Task: estimate the HSE06 result for chromium dioxide in Pnma (remark: without scattering by spins).
Answer: 300 K lattice thermal conductivity (LTC) along a from the Peierls–Boltzmann equation using HSE06 17.88 W/m·K, κ_L along b at 300 K (BTE, HSE06) 40.50 W/m·K, c-axis lattice thermal conductivity at 300 K from the Boltzmann transport equation with HSE06 15.04 W/m·K, isotropic average of κ_l at 300 K in the absence of isotopic disorder (HSE06 Boltzmann transport calculation) 24.59 W/m·K and κ_L along the highest-κ_L direction (BTE, HSE06, 300 K) 40.50 W/m·K

Task: estimate the HSE06 result for rock-salt strontium polonide.
Answer: 300 K lattice thermal conductivity (LTC) along a from the Peierls–Boltzmann equation using HSE06 5.60 W/m·K, κ_L along b at 300 K (BTE, HSE06) 5.60 W/m·K, c-axis lattice thermal conductivity at 300 K from the Boltzmann transport equation with HSE06 5.60 W/m·K, thermal-conductivity-weighted median phonon mean free path at 300 K from HSE06 BTE calculations 28.2 nm, isotropic average of κ_l at 300 K in the absence of isotopic disorder (HSE06 Boltzmann transport calculation) 5.61 W/m·K and 4ph share of the total scattering rate of heat-carrying phonons at 300 K (HSE06 phonon BTE) 14.8 %

Q: What does HSE06 give for Mg2ZnTe3 in Cc?
A: The 300 K lattice thermal conductivity (LTC) along a from the Peierls–Boltzmann equation using HSE06 is 11.02 W/m·K, the κ_L along b at 300 K (BTE, HSE06) is 10.19 W/m·K, the c-axis lattice thermal conductivity at 300 K from the Boltzmann transport equation with HSE06 is 11.13 W/m·K, the thermal-conductivity-weighted median phonon mean free path at 300 K from HSE06 BTE calculations is 256.7 nm, the isotropic average of κ_l at 300 K in the absence of isotopic disorder (HSE06 Boltzmann transport calculation) is 10.99 W/m·K and the 4ph share of the total scattering rate of heat-carrying phonons at 300 K (HSE06 phonon BTE) is 16.0 %.

Task: estimate the HSE06 result for Ca₂InTaO₆ in R3.
Answer: 300 K lattice thermal conductivity (LTC) along a from the Peierls–Boltzmann equation using HSE06 6.66 W/m·K, κ_L along b at 300 K (BTE, HSE06) 6.66 W/m·K, c-axis lattice thermal conductivity at 300 K from the Boltzmann transport equation with HSE06 5.46 W/m·K, thermal-conductivity-weighted median phonon mean free path at 300 K from HSE06 BTE calculations 43.2 nm, isotropic average of κ_l at 300 K in the absence of isotopic disorder (HSE06 Boltzmann transport calculation) 6.27 W/m·K and 4ph share of the total scattering rate of heat-carrying phonons at 300 K (HSE06 phonon BTE) 4.0 %

Task: estimate the HSE06 result for clinoenstatite-type magnesium metagermanate.
Answer: 300 K lattice thermal conductivity (LTC) along a from the Peierls–Boltzmann equation using HSE06 9.12 W/m·K, κ_L along b at 300 K (BTE, HSE06) 8.28 W/m·K, c-axis lattice thermal conductivity at 300 K from the Boltzmann transport equation with HSE06 14.21 W/m·K, thermal-conductivity-weighted median phonon mean free path at 300 K from HSE06 BTE calculations 65.8 nm, isotropic average of κ_l at 300 K in the absence of isotopic disorder (HSE06 Boltzmann transport calculation) 11.12 W/m·K and 4ph share of the total scattering rate of heat-carrying phonons at 300 K (HSE06 phonon BTE) 3.8 %

Task: estimate the HSE06 result for Cd₂Sn₂Sb₃P in C2 (remark: k-mesh untested).
Answer: 300 K lattice thermal conductivity (LTC) along a from the Peierls–Boltzmann equation using HSE06 4.75 W/m·K, κ_L along b at 300 K (BTE, HSE06) 5.05 W/m·K, c-axis lattice thermal conductivity at 300 K from the Boltzmann transport equation with HSE06 4.75 W/m·K, isotropic average of κ_l at 300 K in the absence of isotopic disorder (HSE06 Boltzmann transport calculation) 4.95 W/m·K and κ_L along the highest-κ_L direction (BTE, HSE06, 300 K) 5.05 W/m·K

Task: estimate the HSE06 result for stannite CuZn₂GaSe₄ in I-42m.
Answer: 300 K lattice thermal conductivity (LTC) along a from the Peierls–Boltzmann equation using HSE06 8.12 W/m·K, κ_L along b at 300 K (BTE, HSE06) 8.12 W/m·K, c-axis lattice thermal conductivity at 300 K from the Boltzmann transport equation with HSE06 9.26 W/m·K, thermal-conductivity-weighted median phonon mean free path at 300 K from HSE06 BTE calculations 133.6 nm, isotropic average of κ_l at 300 K in the absence of isotopic disorder (HSE06 Boltzmann transport calculation) 8.63 W/m·K and 4ph share of the total scattering rate of heat-carrying phonons at 300 K (HSE06 phonon BTE) 12.9 %

Q: What does HSE06 give for ordered HgSe₀.₂₅S₀.₇₅ in R3m (remark: without scattering by electrons; metallic, and in good metals electrons carry most of the heat; the lattice part leaves out scattering by electrons, so may be too high)?
A: The 300 K lattice thermal conductivity (LTC) along a from the Peierls–Boltzmann equation using HSE06 is 1.22 W/m·K, the κ_L along b at 300 K (BTE, HSE06) is 1.22 W/m·K, the c-axis lattice thermal conductivity at 300 K from the Boltzmann transport equation with HSE06 is 1.33 W/m·K, the isotropic average of κ_l at 300 K in the absence of isotopic disorder (HSE06 Boltzmann transport calculation) is 1.26 W/m·K and the κ_L along the highest-κ_L direction (BTE, HSE06, 300 K) is 1.33 W/m·K.

Task: estimate the HSE06 result for BiNiO(AsO₄) in P-1 (remark: without scattering by spins).
Answer: 300 K lattice thermal conductivity (LTC) along a from the Peierls–Boltzmann equation using HSE06 4.61 W/m·K, κ_L along b at 300 K (BTE, HSE06) 3.84 W/m·K, c-axis lattice thermal conductivity at 300 K from the Boltzmann transport equation with HSE06 4.41 W/m·K, isotropic average of κ_l at 300 K in the absence of isotopic disorder (HSE06 Boltzmann transport calculation) 4.29 W/m·K and κ_L along the highest-κ_L direction (BTE, HSE06, 300 K) 5.00 W/m·K

Q: What does HSE06 give for CdZn₄Se₄S in Imm2?
A: The 300 K lattice thermal conductivity (LTC) along a from the Peierls–Boltzmann equation using HSE06 is 11.63 W/m·K, the κ_L along b at 300 K (BTE, HSE06) is 8.63 W/m·K, the c-axis lattice thermal conductivity at 300 K from the Boltzmann transport equation with HSE06 is 10.03 W/m·K, the thermal-conductivity-weighted median phonon mean free path at 300 K from HSE06 BTE calculations is 194.1 nm, the isotropic average of κ_l at 300 K in the absence of isotopic disorder (HSE06 Boltzmann transport calculation) is 10.43 W/m·K and the 4ph share of the total scattering rate of heat-carrying phonons at 300 K (HSE06 phonon BTE) is 14.0 %.

Q: What does HSE06 give for M'-gadolinium tantalate (remark: without scattering by spins)?
A: The 300 K lattice thermal conductivity (LTC) along a from the Peierls–Boltzmann equation using HSE06 is 7.14 W/m·K, the κ_L along b at 300 K (BTE, HSE06) is 4.34 W/m·K, the c-axis lattice thermal conductivity at 300 K from the Boltzmann transport equation with HSE06 is 7.16 W/m·K, the isotropic average of κ_l at 300 K in the absence of isotopic disorder (HSE06 Boltzmann transport calculation) is 6.28 W/m·K and the κ_L along the highest-κ_L direction (BTE, HSE06, 300 K) is 7.86 W/m·K.

Q: What does HSE06 give for Sr₂CuZn₂P₃ in P6₃/mmc?
A: The 300 K lattice thermal conductivity (LTC) along a from the Peierls–Boltzmann equation using HSE06 is 6.51 W/m·K, the κ_L along b at 300 K (BTE, HSE06) is 6.51 W/m·K, the c-axis lattice thermal conductivity at 300 K from the Boltzmann transport equation with HSE06 is 3.69 W/m·K, the thermal-conductivity-weighted median phonon mean free path at 300 K from HSE06 BTE calculations is 39.5 nm, the isotropic average of κ_l at 300 K in the absence of isotopic disorder (HSE06 Boltzmann transport calculation) is 5.70 W/m·K and the 4ph share of the total scattering rate of heat-carrying phonons at 300 K (HSE06 phonon BTE) is 7.6 %.